DFT results

| formula | symmetry | theory | result |
|---|---|---|---|
| orthorhombic V12RhGe3 | No. 47 | r²SCAN | electrons per atom (filled shells, V 3d) 4.0; band centre from the Fermi level (filled shells, V 3d) -1.63 eV; electrons per atom (filled shells, Rh 4d) 8.1; band centre from the Fermi level (filled shells, Rh 4d) -3.80 eV; electrons per atom (filled shells, Ge 4s) 1.3; band centre from the Fermi level (filled shells, Ge 4s) -9.74 eV |
| orthorhombic CoSn2F11 | No. 72 | r2SCAN+U | distance to the next valence band of its spin 0.00 eV |